Calculated properties

[r2SCAN on HSE06 geometries] 4H-SiC (space group P63mc), Si-on-C antisite defect adjacent to O at an interstitial site, 4H polytype, charge +1, spin 1/2, on the quasi-cubic site of C, about C1 symmetry, nucleus: Si with 1 O at 1.65 Å and 3 C at 1.85 to 1.86 Å, 2.79 Å from the atom with the most spin (remark: this charge is never the stable one): site spin magnetisation (Voronoi-cell integration) = 0.022 electrons
[PBEsol] amorphous InGaZnO4 with 6.9 OH/nm², band of the antisymmetric C-H stretch of CH3 bonded to C (4 modes per cell) at the reacting site before the step O-AlMe(OiPr)* + H2O → O-Al(OH)(OiPr)* + CH4 (earlier: AlMe2(OiPr) monomer binds at O-H and loses Me as CH4), 1.2 nm² surface cell (remark: not checked against measurements; one small patch, and a learned potential made the glass): out-of-plane IR intensity per cell = 6.5 km/mol
[HSE06 on r2SCAN geometries] amorphous Ga-Zn oxide (Ga:Zn = 1:5), Zn atom (bonded to 4 O; 3.70 Å from the defect) at interstitial H (charge +1; as a hydroxyl; nearest metals Zn at 2.3 Å, Zn at 2.3 Å, Zn at 2.5 Å, Zn at 2.6 Å and Zn at 2.6 Å) (remark: such values missed their lab check; a learned potential made the glass): ⁶⁷Zn quadrupolar coupling constant C_Q = 20.8 MHz
[r²SCAN] Ni segregated to the coincidence interface between Cu(001) and TiN(001), interfacial solute density of one atom per 0.83 nm², 13:9 surface cells in coincidence at 33.7°, TiN side strained by 1.5% and 1.5% (remark: not checked against measurements; an idealized interface, with no sites tried inside the TiN): min E_seg vs. substitutional solute in bulk Cu (E_seg < 0: segregation favored) = -0.37 eV
[PBE0-D3(BJ)//ωB97X-D3(BJ)] the gas-phase protolysis MnCp2 + PH3 → Mn(PH2)Cp + CpH (remark: the same calculation in ωB97M-V missed its lab check on activation energies; a ground state's spin is unsure): activation enthalpy at 298 K (from separated reactants, sextet path) = 68.4 kJ/mol
[r2SCAN+rVV10 with PBEsol's Born charges and ε∞] rutile TiO2 supercell (16 formula units) with 1 In and 1 Sb substituting for Ti atoms, minimum-energy configuration among those tried, relaxed to σ = 0, SG P1, ideal rutile axes a ≤ b, one domain, 0 K, constant strain (remark: this method missed its lab check; the rutile cell can't hold a distortion that may lower it; functionals disagree over twofold along one direction; functionals disagree on whether it's polar; the cell is polar, so this may be a frozen ferroelectric's response; undoped rutile TiO2 comes out much too soft): smallest principal value of the zero-frequency dielectric tensor = 184, intermediate principal static relative permittivity = 220, ε_static (largest eigenvalue) = 560
[RPBE] interstitial Al at the (11-21) twin boundary in WC-type TaN, one solute atom per 0.66 nm² (remark: not checked against measurements): ΔW_sep per solute atom (Rice-Wang), solute at the most stable site of either fracture surface, negative for embrittlement = -3.74 eV
[HSE06 on r2SCAN+rVV10 geometries] polar orthorhombic HfO2 (space group Pca2_1) with 6.25% of the cations replaced by Ca and 6.25% by W, stress-free, single Hf28Ca2W2O64 special quasirandom structure, collective polarization reversal through the nonpolar tetragonal intermediate (remark: not checked against measurements): activation barrier for ferroelectric switching = 40.1 meV per formula unit